Computed values

We ran r²SCAN on AcSi3 in R-3m and found that its shear elastic modulus is 35 GPa and its elastic modulus is 91 GPa.
We ran r²SCAN on ordered YGe0.125Si0.875 in C2 and found that its shear elastic modulus is 69 GPa and its elastic modulus is 166 GPa.
We ran r2SCAN+rVV10 on Hg10TiGe4Te20 in I-4 and found that its shear elastic modulus is 15 GPa and its elastic modulus is 39 GPa.
We ran r²SCAN on Ti5Mo2Zn2C6 in R3m and found that its shear elastic modulus is 130 GPa and its elastic modulus is 322 GPa.
We ran r²SCAN on CoTi2Te4 in P2/c and found that its shear elastic modulus is 35 GPa and its elastic modulus is 85 GPa.
When PtAlSi in F-43m is calculated with r²SCAN, the shear elastic modulus is 42 GPa and the elastic modulus is 117 GPa.
When Ag2TiS3 in P3 is calculated with r2SCAN+rVV10, the shear elastic modulus is 19 GPa and the elastic modulus is 53 GPa.
We ran r2SCAN+rVV10 on KHC2O in P1 and found that its shear elastic modulus is 22 GPa and its elastic modulus is 56 GPa.
When LaYMgTeSe3 in Pnma is calculated with r²SCAN, the shear elastic modulus is 17 GPa and the elastic modulus is 45 GPa.
We ran r²SCAN on NaLi2In3Rh4F24 in R-3 and found that its shear elastic modulus is 30 GPa and its elastic modulus is 74 GPa.
When Mn2ScSbO6 in P1 is calculated with r2SCAN+U, the shear elastic modulus is 57 GPa and the elastic modulus is 150 GPa.
When AgFeO2 in Pna21 is calculated with r²SCAN, the shear elastic modulus is 16 GPa and the elastic modulus is 45 GPa.
When Cs2AgSbTe4 in Fddd is calculated with r2SCAN+rVV10, the shear elastic modulus is 5.7 GPa and the elastic modulus is 14.8 GPa.
When NaBe4P3 in Cmcm is calculated with r²SCAN, the shear elastic modulus is 53 GPa and the elastic modulus is 131 GPa.
When ScGe2 in Cmcm is calculated with GGA-PBEsol, the shear elastic modulus is 64 GPa and the elastic modulus is 156 GPa.
We ran r²SCAN on LiMgBeSi2B11 in Cmc21 and found that its shear elastic modulus is 134 GPa and its elastic modulus is 313 GPa.
When Li2GaAlSi4As8 in P-4 is calculated with r²SCAN, the shear elastic modulus is 39 GPa and the elastic modulus is 97 GPa.
When Co3Ni2Pd in C2/m is calculated with r²SCAN, the shear elastic modulus is 91 GPa and the elastic modulus is 240 GPa.
When SrCu2TiS4 in P2221 is calculated with r2SCAN+rVV10, the shear elastic modulus is 18 GPa and the elastic modulus is 47 GPa.
When Na2Ti2Ge2O in I4/mmm is calculated with r²SCAN, the shear elastic modulus is 32 GPa and the elastic modulus is 81 GPa.
When Na2Si3O7 in Cmc21 is calculated with r²SCAN, the shear elastic modulus is 35 GPa and the elastic modulus is 88 GPa.
When Ni13Pd3B in R-3m is calculated with r²SCAN, the shear elastic modulus is 70 GPa and the elastic modulus is 188 GPa.
We ran r²SCAN on ScNiPd4Pt8 in P-1 and found that its shear elastic modulus is 70 GPa and its elastic modulus is 190 GPa.
We ran GGA-PBEsol on Sc2CF in I41/amd and found that its shear elastic modulus is 91 GPa and its elastic modulus is 219 GPa.
When Li4CuGa2SbS8 in Pmn21 is calculated with r2SCAN+rVV10, the shear elastic modulus is 20 GPa and the elastic modulus is 53 GPa.
When GaSnO2 in R-3m is calculated with r²SCAN, the shear elastic modulus is 62 GPa and the elastic modulus is 163 GPa.
When ordered Ge0.25Si0.75 in P-3m1 is calculated with r2SCAN+rVV10, the shear elastic modulus is 65 GPa and the elastic modulus is 158 GPa.
When Ni3Cu2Pb in P4/nmm is calculated with r²SCAN, the shear elastic modulus is 31 GPa and the elastic modulus is 83 GPa.
When InTe in P63/mmc is calculated with r²SCAN, the shear elastic modulus is 10 GPa and the elastic modulus is 24 GPa.
We ran r2SCAN+rVV10 on KNaAl2Te2Se2 in C2/c and found that its shear elastic modulus is 8 GPa and its elastic modulus is 20 GPa.
When BaBeTe2 in I-42d is calculated with r²SCAN, the shear elastic modulus is 18 GPa and the elastic modulus is 46 GPa.
When Ga2WN4 in R-3 is calculated with r2SCAN+rVV10, the shear elastic modulus is 54 GPa and the elastic modulus is 147 GPa.